We ran r2SCAN+rVV10 on the reaction Mo(CO)6 → Mo(CO)5* + CO* on bare Pt(111) (1.07 nm² cell) (remark: its electronic state is in doubt) and found that its Mo–C separation at the saddle point for the bond that breaks is 2.66 Å, its lower bound on the imaginary frequency of the transition state is 114 1/cm and its ZPE(TS) − ZPE(separated reactants) is 0.00 eV.